Computed values

Within DFT (r2SCAN), B2 Mg1 O6 Pt1 (R-3) is found to have a magnetic moment of 0.00 μB/atom. Within DFT (r2SCAN), NbCuB4 (niobium copper boride) (R-3m) is found to have a density of 5.77 g/cm³, a cohesive energy of 6.10 eV/atom and a states at Fermi level of 0.057 per eV per atom. Hg3AlOF7 (P3m1) was studied in r²SCAN+D4, where its density equals 7.12 g/cm³ and its energy above competing phases equals 129 meV/atom. Within DFT (r2SCAN), Tl2Cu2Se3 (thallium copper selenide) (I4/mmm) is found to have a volume of 23.5 Å³/atom. Ba2CaBr6 (barium calcium bromide) (P-62m) was studied in r²SCAN, of the electrons alone, at long wavelengths, where its birefringence equals 0.037 and its refractive index equals 1.910. Y3RuAs2 (yttrium ruthenium arsenide) (P-3m1) was studied in DFT (r2SCAN), where its formation energy equals -1.02 eV/atom. CoNiCuAl3 intermetallic (P2/m) was studied in DFT (PBE), where its density equals 5.02 g/cm³, its energy above competing phases equals 141 meV/atom, its cohesive energy equals 4.30 eV/atom and its states at Fermi level equals 0.47 per eV per atom. Within r²SCAN+rVV10, Ca1 H1 I1 Se1 (Ima2) is found to have a formation energy of -1.25 eV/atom. trigonal BiPO4 (temperature: 300) was studied in Boltzmann equation in r²SCAN, where its mean lattice thermal conductivity in r2SCAN at 300 K equals 1.43 W/(m K), its lattice thermal conductivity in its worst direction at 300 K by the Boltzmann equation in r2SCAN equals 1.08 W/(m K), its ratio of the best direction's lattice thermal conductivity to the worst's at 300 K by the Boltzmann equation in r2SCAN equals 1.96, its mean width of the phonons, as a share of their frequency, at 300 K by the Boltzmann equation in r2SCAN equals 4.1 % and its share of the lattice thermal conductivity that is tunnelling between modes at 300 K by the Boltzmann equation in r2SCAN equals 22 %. Mg2NbN3 (C2/m) was studied in DFT (r2SCAN) (remark: without LO-TO splitting), where its highest zone-center phonon equals 706 cm-1. Li2BeO2 (lithium beryllium oxide) (Pbcn) was studied in DFT (r2SCAN), where its computed least direct gap equals 7.00 eV. ThC4 (thorium carbide) (C2/m) (compare: mixture) was studied in DFT-LDA, where its volume in LDA equals 11.66 Å³ per atom and its formation energy in LDA equals -0.125 eV per atom.